## In3AlSe6 in R3
r2SCAN results
lowest zone-center optical phonon frequency (negative if imaginary): 53.69 cm^-1

## Cu3TiS2Te2 in Cmm2
PET-OMAD-S (machine-learned potential) results
ΔEf: -0.49 eV/atom